Simulation summary

Calculations on a sheet of PbMnBr4 (P2/m) (1 layer) with r²SCAN+rVV10 yield an E_vac − E_CBM of 3.61 eV.

With r²SCAN, we obtain for monoclinic Hf6N5 (No. 12) a volume per atom of 12.6 Å^3/atom.

With r²SCAN, we obtain for monoclinic CFe2Sc2Sn2 (No. 12) a length of lattice vector a of 11.20 Å, a cell length b of 3.371 Å, a c-axis length of 7.421 Å, a ρ of 6.221 g/cm³, an average nearest-neighbor distance ⟨d_NN⟩ of 2.251 Å and a lattice angle β of the conventional cell of 120.8 °.

Calculations on a (110) surface slab of GePtRu3Si3 (about 11 Å thick, with Ga for the outermost Si) with r²SCAN yield an average DOS within approximately ±0.2 eV of the Fermi level of 0.330 states/eV per atom.